According to r2SCAN-D4/SMD//B3LYP-D4, the Ge(OH)3-SnH3 + H2O2 reaction in water (Ge–Sn bond oxidation, cluster model of GeSn) (3 further explicit waters, etchant at 1 mol/L, multistep oxidation) (remark: this method missed its lab check; the change with temperature is unreliable) has a log10 of the Eyring rate per bond in s⁻¹ (80 °C, 1 mol/L of etchant) of 1.0.